With PBEsol, we obtain for a neutral P-on-Ru antisite in YbRu2P2 (I4/mmm) (25-atom cell) an average DOS within approximately ±0.4 eV of the Fermi level of 1.873 states/eV per atom.

Calculations on iron incorporated on the palladium sublattice (Fe_Pd) in Ni4 Pd1 Ti1 (F-43m) (substitution level 1/4) with AM05 yield an average DOS within approximately ±0.4 eV of the Fermi level of 1.132 states/eV per atom, a spin polarization ratio near the Fermi energy of -22.38 %, a net spin magnetisation per cell of 5.437 μB and a highest spin magnetic moment among all atomic sites of 3.022 μB.

Calculations on a neutral N interstitial in CaPtP (P213) (24-atom cell) with BLYP yield an average DOS within approximately ±0.4 eV of the Fermi level of 0.364 states/eV per atom.

Calculations on bismuth incorporated on the copper sublattice (Bi_Cu) in rhombohedral perovskite LaCuO3 (substitution level 1/8) with r2SCAN yield an average DOS within approximately ±0.4 eV of the Fermi level of 0.253 states/eV per atom.